Simulation summary

DFT-r2SCAN gives KBCF6 (space group P2_1/c, No. 14) a nearest neighbours (C–F) of 1.35 Å, a nearest neighbours (B–F) of 1.40 Å and a nearest neighbours (K–F) of 2.69 Å.
DFT-r2SCAN predicts that Tb6Co2Ga (space group Immm, No. 71) has a mean Bader basin volume (Tb) of 22.8 Å³, a mean Bader basin volume (Co) of 23.8 Å³ and a mean Bader basin volume (Ga) of 34.6 Å³.
DFT-r2SCAN gives Ba3Ca2(PO4)3F (space group P6_3/m, No. 176) a nearest neighbours (P–O) of 1.54 Å, a nearest neighbours (Ca–O) of 2.45 Å and a nearest neighbours (Ba–F) of 2.50 Å.
DFT-r2SCAN predicts that CaYPdAu (space group F-43m, No. 216) has a plasma frequency of 6.14 eV, a rms Fermi velocity of 7.55 ×10⁵ m/s and a resistivity times mean free path of 10.1 ×10⁻¹⁶ Ω m².
DFT-r2SCAN gives Ba5Sr6 (space group Immm) a resistivity times mean free path along worst axis of 97.6 ×10⁻¹⁶ Ω m² and a spin polarisation of current of 22 %.
r²SCAN+rVV10 shifted to the HSE06 gap gives C5H13ClN2O2 (space group P2_1, No. 4) a refractive index at 589 nm (along b) of 1.59, a refractive index at 589 nm (at 19° from c) of 1.62 and a refractive index at 589 nm (at 26° from a) of 1.66.
DFT-r2SCAN gives Nb4BSe5 (space group C2/m) a colour CIELAB (L*) of 73, a colour CIELAB (a*) of 4, a colour CIELAB (b*) of 8 and a colour CIELAB (C*) of 9.
r²SCAN+rVV10 predicts that CsRbTlBr3 (space group P21/m) has an energy above hull of 45 meV/atom, a cohesive energy of 3.02 eV/atom, a density of 4.48 g/cm³ and a formation energy with spin-orbit coupling of -1.593 eV/atom.
DFT-r2SCAN gives Y4Ni2GaGe4 (space group C2/m, No. 12) an elastic constant (C46) of 6.9 GPa.
DFT-r2SCAN predicts that CsVIO6 (space group P312, No. 149) has a formation energy of -1.44 eV/atom.
r²SCAN+rVV10 gives C16H15ClN2O (space group P-1, No. 2) a calculated least direct gap of 1.87 eV.
DFT-r2SCAN gives MgIrPtIn (space group F-43m) a colour CIELAB (L*) of 78, a colour CIELAB (a*) of 2, a colour CIELAB (b*) of 8 and a colour CIELAB (C*) of 8.
DFT-r2SCAN gives Ca2ScGaSe5 (space group Cmc21) an energy above hull of 36 meV/atom, a cohesive energy of 4.37 eV/atom and a density of 4.50 g/cm³.
r²SCAN+SOC gives Y5As2O10Cl (space group C2/m, No. 12) a valence spin splitting of 0.00 meV, a valence spin splitting coefficient α of 0.00 eV Å, a conduction spin splitting of 0.00 meV and a conduction spin splitting coefficient α of 0.00 eV Å.
DFT-r2SCAN gives Sc6CrO12 (space group R-3, No. 148) a distance to the next valence band of 0.07 eV.
DFT-r2SCAN predicts that silver hexafluorosilicate (Ag2SiF6) (space group C2/m, No. 12) has an elastic constant (C11) of 33.8 GPa, an elastic constant (C12) of 19.4 GPa, an elastic constant (C13) of 18.3 GPa, an elastic constant (C22) of 42.6 GPa, an elastic constant (C23) of 24.2 GPa and an elastic constant (C33) of 47.3 GPa.
DFT-r2SCAN gives Sr2NpHfO6 (space group C2/m, No. 12) a hole mass (along b) of 11 m_e and a hole mass (at 19° from the normal to the ab plane) of 17 m_e.
DFT-r2SCAN predicts that YPdAgIn (space group F-43m) has an electrons per atom (filled shells, In 5s) of 1.2, a band centre from the Fermi level (filled shells, In 5s) of -5.99 eV, an electrons per atom (filled shells, In 5p) of 2.5 and a band centre from the Fermi level (filled shells, In 5p) of -2.48 eV.
DFT-r2SCAN predicts that CoPd3 (space group P4/mmm, No. 123) has a reflectance (450 nm) of 64 %, a reflectance (550 nm) of 67 %, a reflectance (633 nm) of 72 % and a reflectance (650 nm) of 72 %.
DFT-r2SCAN gives Y3Cu4Zn2 (space group Amm2, No. 38) a calculated band gap of 0.00 eV.
DFT-r2SCAN predicts that Y3Ni4Sn4 (space group Immm, No. 71) has a mean Bader basin volume (Y) of 16.6 Å³, a mean Bader basin volume (Ni) of 18.1 Å³ and a mean Bader basin volume (Sn) of 26.1 Å³.
r²SCAN+rVV10 predicts that SmAg(C2O4)(SO4)·2H2O (space group P2_1/c, No. 14) has an electron density of states mass of 7.7 m_e, an effective density of conduction states at 300 K of 5.4e+20 per cm³, a distance to the next conduction band of 0.00 eV, a hole mass of 3.0 m_e, a hole density of states mass of 3.8 m_e and an effective density of valence states at 300 K of 1.9e+20 per cm³.
DFT-r2SCAN predicts that Mg3In2Sn (space group Cmmm, No. 65) has a mean Bader charge (Mg) of 1.44 e, a mean Bader charge (In) of -1.28 e and a mean Bader charge (Sn) of -1.76 e.
r²SCAN+rVV10 shifted to the HSE06 gap gives MgGaAlSe4 (space group I-4, No. 82) an onset of direct absorption at 1 per μm of 3.44 eV, a calculated onset above band gap of 0.07 eV, an onset of direct absorption at 10 per μm of 3.92 eV, a direct absorption at 589 nm of 0.00 per μm and an efficiency of an ideal solar cell 0.5 μm thick by direct absorption of 1.6 %.